Computed values

a (100)-oriented Pd3Co surface (I4/mmm) (3.8 Å film) was studied in DFT (r2SCAN), where its work function Φ equals 4.77 eV.
Within rev-vdW-DF2, a (100)-oriented Pb2Pt surface (I4/mcm) (13.9 Å film) is found to have a work function Φ of 3.84 eV.
A (010) film of Mg2NiGa3 (about 8 Å thick (on the ordered crystal's own axes), with In for the outermost Mg) was studied in DFT (r2SCAN) (remark: doubtful), where its work function Φ equals 4.18 eV.
A nanosheet of WNb2S4Se2 was studied in DFT (r2SCAN) (remark: doubtful), where its work function Φ equals 6.11 eV.
a (100)-oriented Mo6WNb2 surface (C2/m) (6.1 Å film) was studied in DFT-PBEsol, where its work function Φ equals 3.99 eV.
A sheet of BiSb2Te4 (R-3m) (2 layers) was studied in DFT (LDA), where its work function Φ equals 4.58 eV.
The (110) surface of AgSnSb (F-43m) (11.9 Å film) was studied in WC, where its work function Φ equals 4.35 eV.
A slab cut parallel to the (110) plane of NbTi (about 10 Å thick, with Al for the outermost Nb) was studied in HSE12s, where its work function Φ equals 4.18 eV.
a (010)-oriented Ca2RhGeSn surface (C2/m) (4.4 Å film) was studied in r²SCAN+D3(BJ), where its work function Φ equals 3.28 eV.
Within DFT (LDA), a (001) film of Ir2NiGe4 (about 11 Å thick (on the ordered crystal's own axes), with Pt for the outermost Ir) is found to have a work function Φ of 5.04 eV.
Within hybrid DFT (HSE06), a (110)-oriented Ag3Y2Ba surface (P4/mmm) (10.5 Å film) is found to have a work function Φ of 2.82 eV.
a (11-20)-oriented Ti4GeC2Bi surface (P-6m2) (7.9 Å film) was studied in DFT (r2SCAN), where its work function Φ equals 3.83 eV.